oxidation of Si(OSiH3)2(SiH3)-H at its Si-H bond by the ClO⁻ anion in aqueous solution (Si native oxide cluster model), 3 further explicit waters, etchant at 1 mol/L, multistep oxidation | PBE0-D3(BJ)/SMD//B3LYP-D4 (remark: this method missed its lab check) | ΔG of the reactant complex vs. separated reactants (25 °C) 39.7 kJ/mol | Gibbs energy of the addition intermediate at 25 °C measured from the isolated reactants 23.3 kJ/mol | relative free energy of the second TS (reference: separated reactants), H–O bond forming as the Si–H and O–Cl bonds break, 25 °C 57.0 kJ/mol | Gibbs free energy change from the separated reactants to the product complex at 25 °C -402.8 kJ/mol
monoclinic HfO2 (P21/c), Ti on Hf's site next to interstitial N, net spin 0 μB at charge -1 and 1 μB at charge -2, in a metastable form at charge -2 | HSE06 (remark: one charge is never the lowest (negative U)) | (2−/−) CTL above the VBM 4.21 eV | (2−/−) CTL below the CBM 1.51 eV
aqueous cleavage of the Si-O bond of Si(OH)-O at a corner of the cage Si4O6, whose other corners bear H (a cluster model of SiO2) by water (helped by H3PO4), 3 further explicit waters, etchant at 1 mol/L, associative path | r2SCAN-D4/SMD//B3LYP-D4 (remark: this method missed its lab check) | ΔG of the reactant complex vs. separated reactants (25 °C) 13.9 kJ/mol | ΔG‡(TS1) vs. separated reactants (Si–O formation, 25 °C) 45.4 kJ/mol | Gibbs energy of the addition intermediate at 25 °C measured from the isolated reactants 39.8 kJ/mol | relative Gibbs energy of TS2 at 25 °C (Si-O cleavage and 2 H transfers, separated reactants set to zero) 53.0 kJ/mol | Gibbs free energy change from the separated reactants to the product complex at 25 °C -46.6 kJ/mol
amorphous Ga-Zn oxide (Ga:Zn = 2:1), Zn atom (bonded to 4 O at 1.91 to 2.09 Å) (the higher in coupling of 2 such), defect-free, quenched sample 3 | HSE06 on r2SCAN geometries (remark: such values missed their lab check; a learned potential made the glass) | ⁶⁷Zn C_Q 25.3 MHz
IrAl (Pm-3m), I trapped at a vacancy of Ir, I next to 8 Al and 6 Ir, including the vacancy's formation, I taken from I2 gas, removed Ir referred to the pure element | r2SCAN (remark: not checked against measurements; the real crystal is probably full of vacancies, unlike this ideal one) | solution energy without ZPE correction 8.70 eV | zero-point-corrected energy of solution ΔE_sol 8.72 eV
a free-standing (-111) film of 6 cation layers cut from monoclinic (P21/c) ZrO2, with 2 H2O taken up on each face, doped with 2 Gd for Zr and 1 O vacancy per 44 Å² cell, dopants in the second cation layer | r2SCAN+rVV10 (remark: not checked against measurements) | average bond-vector distortion on doping, cation layer 1 counted from the dopant side 0.49 Å | average bond-vector distortion on doping, cation layer 2 counted from the dopant side 0.47 Å | average bond-vector distortion on doping, cation layer 3 counted from the dopant side 0.20 Å | average bond-vector distortion on doping, cation layer 4 counted from the dopant side 0.11 Å | average bond-vector distortion on doping, cation layer 5 counted from the dopant side 0.06 Å | average bond-vector distortion on doping, cation layer 6 counted from the dopant side 0.04 Å
chlorine grain-boundary diffusion along the CSL Σ5 (310)[001] symmetric tilt boundary in face-centred cubic copper | RPBE (remark: the same calculation in r2SCAN missed its lab check) | Cl_Cu–V_Cu pair migration barrier along [001] 0.97 eV | Cl_Cu–V_Cu pair migration barrier along [1-30] 1.22 eV | activation energy for migration of the Cl interstitial or interstitialcy along [001] 0.55 eV | activation energy for migration of the Cl interstitial or interstitialcy along [1-30] 0.90 eV
non-crystalline InGaZnO4 carrying 6.9 OH per nm² of surface, Ga atom (in C2H5Ga; bonded to C, and to 3 O of the surface) of the adsorbed product of the step O-H* + O-GaEt2* → (O)2GaEt* + C2H6 (earlier: GaEt3 binds at O-H and loses Et as C2H6), coverage 0.86 per nm² | HSE06 ΔSCF on r2SCAN+rVV10 geometries (remark: not checked against measurements; one small patch, and a learned potential made the glass; the surface is metastable, as it has a lower form; the product may have lower forms) | Ga 2p3/2 core-level shift (CLS) vs. gas-phase TEGa Ga bonded to 3 C -0.58 eV
gaseous Hf(OMe)4(NCMe), name: (acetonitrile)tetramethoxohafnium | binary-encounter-Bethe (BEB) theory on Hartree-Fock orbitals with an ωB97M-V threshold (remark: not checked against measurements) | electron collisional ionisation rate coefficient in a Maxwellian plasma with kT_e = 2 eV 6.9e-16 m³/s
α-quartz SiO2(10-10) with 7.6 vicinal silanols per nm², after adsorbing 1.5 HF per nm², reaction HF(g) → HF(surface, split or whole), 1.31 nm² cell | (RPA+rSE)@PBEsol//r2SCAN+rVV10 (remark: not checked against measurements) | integral reaction energy at this coverage, averaged from zero coverage -0.82 eV
bare TiN(100) slab, one impact of a neutral 35 eV Ar atom, incident along the normal, on a line that passes 1.08 Å from N at the top and 1.12 Å from Ti 0.2 Å below the top, slab at 0 K, depths below the host's highest atom, negative above it | r2SCAN molecular dynamics (remark: one trajectory, not a mean) | E_kin of the projectile at 30.2 fs 6.18 eV | E_kin of the projectile at 50.6 fs 0.58 eV | E_kin of the projectile at 104.2 fs 2.74 eV | E_kin of the projectile at 135.1 fs 4.05 eV | E_kin of the projectile at 149.7 fs 4.21 eV | E_kin of the projectile at 178.3 fs 4.26 eV
carbon (Fd-3m), V_C-Be_C complex, in its lowest form at each charge | DD-r2SCAN | algebraically smallest eigenvalue of Pij, the elastic dipole tensor, in the -1 charge state with EF at the valence-band edge (positive if the crystal expands) -15.0 eV | middle eigenvalue of the elastic dipole tensor, charge state -1, EF at the valence band maximum (positive for lattice expansion) 6.3 eV | highest principal component of the elastic dipole tensor, P_max (charge state -1, Fermi level at the valence band maximum, positive for expansion of the host) 17.4 eV
BP atop S-Mo-Se (bottom to top) MoSSe, AbA Ca stacking, sites lettered from the bottom, anions in capitals, strained to a common lattice | r2SCAN+rVV10 (remark: not checked against measurements) | ΔE relative to AbA Bc stacking 38.48 meV per unit cell | interlayer separation measured between the facing planes of atoms 3.731 Å | potential step ΔV (upper minus lower vacuum) 867.3 mV | out-of-plane rigid-layer mode frequency 49.4 cm-1 | Δne transferred from the lower to the upper layer -4.91 ×10¹² cm⁻²
(001) surface of monoclinic ZrO2, bare and reconstructed, recoil ejection of Zr from the surface, kick along the outward normal to the Zr atom, which has 5 Zr-O bonds to the surface and lies 0.92 Å below the highest atom, 1.07 nm² cell at 0 K | r2SCAN molecular dynamics (remark: not checked against measurements; may be off, as the trajectory didn't conserve energy well; the free atom's calculated spin isn't the real one's; it passes close to another atom; from the kinematics of one elastic head-on hit from behind, so not a sputtering threshold) | He ion energy at which the maximum energy transfer equals the threshold recoil energy 75.9 eV | Ne ion energy at which the maximum energy transfer equals the threshold recoil energy 20.6 eV | Ar ion energy at which the maximum energy transfer equals the threshold recoil energy 14.4 eV | Kr ion energy at which the maximum energy transfer equals the threshold recoil energy 12.2 eV | Xe ion energy at which the maximum energy transfer equals the threshold recoil energy 12.6 eV | electron energy at which the maximum energy transfer T_max equals the threshold recoil energy 373 keV
germanium-I, Co_Ge, at the measured lattice, charge 0, spin 1/2, about C3v symmetry, nucleus: Co with 4 Ge at 2.35 to 2.38 Å, part of the defect and with the most spin | r2SCAN on HSE06 geometries (remark: transition-metal guests' couplings missed their lab check; may be spin-contaminated; the orbital term is left out, and may be large; in a test radical the isotropic part was over 25% off the all-electron value) | isotropic hyperfine coupling constant of ⁵⁹Co -50.6 MHz | ⁵⁹Co dipolar hyperfine term A_dip (A∥ = A_iso + 2A_dip) 49.2 MHz
H_i defect in amorphous In-Ga-Zn oxide, cation ratio In:Ga:Zn = 3:1:1, 168-atom sample no. 6 | DD-PBE0 + transition-state theory with r2SCAN prefactors (remark: a learned potential made the glass; the activation energy is too high, to judge by measurements) | lg(D / cm² s⁻¹) at 100 °C for q = +1 -20.0 | lg(D / cm² s⁻¹) at 200 °C for q = +1 -16.3 | lg(D / cm² s⁻¹) at 300 °C for q = +1 -13.9 | lg(D / cm² s⁻¹) at 400 °C for q = +1 -12.1